Q: What does r2SCAN+rVV10 give for Cs2NaAuBr6 (I4/mmm)?
A: The absolute value of eQV_zz/h at the sodium nucleus is 5.69 MHz and the highest-frequency Na NQR line is 2.85 MHz.

Q: What does r2SCAN meta-GGA give for CuGa2O(SeO3)3 (Pmna, #53)?
A: The dNN(Se–O) is 1.69 angstrom, the dNN(Ga–O) is 1.84 angstrom and the dNN(Cu–O) is 1.90 angstrom.

Task: estimate the r2SCAN meta-GGA result for V8Os (I4/mmm).
Answer: shortest V–V distance 2.56 angstrom and dNN(V–Os) 2.59 angstrom

Q: What does r2SCAN meta-GGA give for Ca5In2P6 (Pbam)?
A: The modulus of rigidity is 37.8 GPa, the E is 93.3 GPa, the Poisson coefficient is 0.23, the crystal density is 3.36 g/cm³, the bulk modulus is 58.0 GPa and the elastic anisotropy index Aᵁ is 0.19.

Task: estimate the r2SCAN meta-GGA result for Ni5Pt4 (I4/mmm).
Answer: E_f -0.10 eV per atom

Task: estimate the r2SCAN meta-GGA result for Sr2Pd6ZnSi (C2/m, #12).
Answer: Drude plasma energy ħΩ_p 3.42 eV, root mean square (RMS) electron velocity on the Fermi surface 5.25 ×10⁵ m/s, ρ0 × λ 23.2 ×10⁻¹⁶ Ω m², lowest Drude plasma frequency 2.89 eV, ħω_p (max) 3.91 eV and resistivity–mean free path product along the best axis 18.2 ×10⁻¹⁶ Ω m²

Task: estimate the r2SCAN meta-GGA result for NbMnIrGa (F-43m, #216).
Answer: ε″ (interband, 0.5 eV) 58, ε″ (interband, 0.75 eV) 30, ε″ (interband, 1 eV) 27, ε″ (interband, 1.25 eV) 26, ε″ (interband, 1.5 eV) 21 and ε″ (interband, 2 eV) 20

Q: What does r2SCAN meta-GGA give for YGeS (I4/mmm, #139)?
A: The E_f is -1.51 eV per atom.